Ti2GeO3 in P-6m2 by PBEsol => lattice constant a 2.850 Å, c-axis lattice parameter 9.296 Å, ρ$_{calc}$ 5.495 g/cm³, mean nearest-neighbor separation 2.140 Å
Ga$_5$C$_3$N in P6$_3$mc, #186 by PBE => calculated direct gap E$_g$,dir 0.345 eV
Sb$_4$SeTe$_5$ in Cm, #8, pressurized to 3 GPa by r2SCAN+D3(BJ) (remark: doubtful: the gap is so narrow that the bands may be crossed or inverted) => calculated direct gap E$_g$,dir 0.067 eV
SnSi$_2$O$_6$ in C2, #5, pressurized to 16 GPa by rigid-ion Morse (force field) => mean atomic volume 10.4 Å^3/atom
InSe, two-dimensional crystal, +2.4% in-plane uniaxial strain perpendicular to the shortest lattice vector by PBE => ionization energy 5.89 eV
CdHgS2 in P3m1 by PBE (remark: without LO-TO splitting) => highest optical phonon frequency at Γ 273 cm-1
Re$_2$TaTi in Pmmm, #47 by PET-OMAD-S (machine-learned potential) => bulk modulus B 248 GPa
CrOCl, two-dimensional crystal, in-plane ε$_{xx}$ = ε$_{yy}$ = +2.4% by revPBE => ionization energy 5.82 eV
Cs$_2$BrI in P4/mmm, #123, -0.5% equibiaxial strain in (001) by PBE => calculated band gap E$_g$ 3.68 eV
Sc3TiN4 in Pm-3m by r²SCAN => shear modulus (VRH average) 184.9 GPa, polycrystalline Young's modulus (Hill) 438.3 GPa, elastic constant C$_{11}$ 473.5 GPa, elastic constant C$_{12}$ 111.1 GPa, elastic constant C$_{44}$ 187.5 GPa
InTe-II, uniaxial [001] strain of -2% by PBE (remark: doubtful) => strain energy 3.200 meV/atom
NbTaLi$_2$O$_6$ in R-3, #148 by PBEsol => m$_e$* 0.61 mₑ
Sr2HfNbO6 in P4/mmm by PBE => mean atomic volume 13.9 Å^3/atom
CoIrMn$_2$ in C2/m, #12, +3% biaxial strain in (001), no Poisson relaxation by PBEsol (remark: not the ground state) => D(E) averaged from about 0.2 eV below to about 0.2 eV above E$_F$ 1.443 states/eV per atom, mean Fermi velocity ⟨v$_F$⟩ 2.803 10⁵ m/s, spin polarization ratio near the Fermi energy 13.82 %, largest local magnetic moment (spin contribution) 1.176 μ_B, strain energy 37.19 meV/atom, mean in-plane stress (negative in compression) 16.35 GPa
Ni$_2$Hf$_2$GeSi$_3$ in Pm, #6 by PBE => mean atomic volume 16.4 Å^3/atom
PbZnCdO$_4$ in Pmma, #51 by PBE => bulk modulus B 116 GPa